Computed values

Formula  Space group  Case  Functional  Remark  Result  measured
ordered Hf<sub>0.5</sub>Zr<sub>0.5</sub>  -  (11-20) slab, about 10 Å thick, with Mg for the outermost Hf  AM05  -  density of electronic states g(E) within roughly 0.2 eV on either side of the Fermi level 1.090 states/eV per atom  -
CaF2-type CoSi<sub>2</sub>(111)  -  15.5 Å film  GGA-PBEsol  -  density of electronic states g(E) within roughly 0.2 eV on either side of the Fermi level 0.465 states/eV per atom  -
orthorhombic ordered TaGe<sub>0.5</sub>Si<sub>1.5</sub>(010)  No. 38  9.3 Å film  GGA-PBEsol  -  density of electronic states g(E) within roughly 0.2 eV on either side of the Fermi level 0.634 states/eV per atom  -
rhombohedral CsCd<sub>4</sub>As<sub>3</sub>  No. 166  -  r²SCAN  -  density of electronic states g(E) within roughly 0.2 eV on either side of the Fermi level 0.035 states/eV per atom  -
tetragonal LaC<sub>2</sub>  -  -  GGA-PBE  -  density of electronic states g(E) within roughly 0.2 eV on either side of the Fermi level 0.345 states/eV per atom; average v<sub>F</sub> 7.210 10⁵ m/s  -
orthorhombic ordered W<sub>0.5</sub>Mo<sub>0.5</sub>Te<sub>2</sub>  No. 31  two-dimensional structure, 3 layers  PBE+D3(BJ)  -  density of electronic states g(E) within roughly 0.2 eV on either side of the Fermi level 0.251 states/eV per atom  -
HfZrN2  P4/mmm  (110) surface, 9.1 Å film  GGA-PBE  -  density of electronic states g(E) within roughly 0.2 eV on either side of the Fermi level 0.433 states/eV per atom  -
rock-salt HfN  No. 225  -  PW91  -  density of electronic states g(E) within roughly 0.2 eV on either side of the Fermi level 0.310 states/eV per atom; average v<sub>F</sub> 10.72 10⁵ m/s  -
trigonal TaWN<sub>2</sub>(11-20)  No. 156  9.2 Å film  GGA-PBEsol  -  density of electronic states g(E) within roughly 0.2 eV on either side of the Fermi level 0.438 states/eV per atom  -
rhombohedral PdZnAl<sub>4</sub>(11-20)  No. 166  6.2 Å film  GGA-PBEsol  -  density of electronic states g(E) within roughly 0.2 eV on either side of the Fermi level 0.450 states/eV per atom  -
monoclinic ordered W<sub>0.4</sub>Mo<sub>0.6</sub>(100)  No. 12  6.4 Å film  GGA-PBEsol  -  density of electronic states g(E) within roughly 0.2 eV on either side of the Fermi level 1.043 states/eV per atom  -
3R-NbSe2  R3m  sheet, 3 layers  PBE+D3(BJ)  -  density of electronic states g(E) within roughly 0.2 eV on either side of the Fermi level 0.872 states/eV per atom  -
orthorhombic PdNiSi<sub>2</sub>(010)  No. 31  5.4 Å film  GGA-PBEsol  -  density of electronic states g(E) within roughly 0.2 eV on either side of the Fermi level 0.735 states/eV per atom  -
orthorhombic TaNb<sub>2</sub>Al<sub>9</sub>(001)  No. 71  11.5 Å film  GGA-PBEsol  -  density of electronic states g(E) within roughly 0.2 eV on either side of the Fermi level 0.428 states/eV per atom  -
trigonal ZrTe<sub>2</sub>  No. 164  two-dimensional structure, 3 layers  LDA+SOC  -  density of electronic states g(E) within roughly 0.2 eV on either side of the Fermi level 0.361 states/eV per atom  -
hexagonal WTiSi<sub>2</sub>(010)  No. 187  8.9 Å film  r²SCAN  -  density of electronic states g(E) within roughly 0.2 eV on either side of the Fermi level 0.723 states/eV per atom  -
B2 CoFe  Pm-3m  -  GGA-PBEsol  -  density of electronic states g(E) within roughly 0.2 eV on either side of the Fermi level 0.700 states/eV per atom; average v<sub>F</sub> 3.921 10⁵ m/s; spin polarisation of the electronic states near the Fermi level -54.62 %; maximum site-projected spin moment 2.795 μ_B  ordered moment = 2.9 μB (for Fe, ordered alloy, neutron diffraction and magnetometer)
trigonal LiAuSn<sub>2</sub>(10-10)  No. 164  15.0 Å film  r²SCAN  -  density of electronic states g(E) within roughly 0.2 eV on either side of the Fermi level 0.414 states/eV per atom  -
orthorhombic Cr<sub>2</sub>SbBr<sub>2</sub>I  No. 25  two-dimensional structure, 1 layer  DFT-LDA  doubtful  density of electronic states g(E) within roughly 0.2 eV on either side of the Fermi level 0.618 states/eV per atom  -
orthorhombic TiNiGe<sub>2</sub>(100)  No. 31  7.8 Å film  GGA-PBE  -  density of electronic states g(E) within roughly 0.2 eV on either side of the Fermi level 0.589 states/eV per atom  -
CsCl-type LiAg(110)  -  11.1 Å film  DFT-LDA  -  density of electronic states g(E) within roughly 0.2 eV on either side of the Fermi level 0.307 states/eV per atom  -
rhombohedral PtNiS<sub>2</sub>  No. 160  two-dimensional structure, 1 layer  DFT-LDA  -  density of electronic states g(E) within roughly 0.2 eV on either side of the Fermi level 0.565 states/eV per atom  -
rhombohedral BaTiNi<sub>2</sub>Sb<sub>2</sub>  No. 160  -  GGA-PBE  -  density of electronic states g(E) within roughly 0.2 eV on either side of the Fermi level 0.434 states/eV per atom  -
orthorhombic TiMo<sub>2</sub>RuN<sub>2</sub>(100)  No. 44  8.3 Å film  r2SCAN+rVV10  -  density of electronic states g(E) within roughly 0.2 eV on either side of the Fermi level 0.528 states/eV per atom  -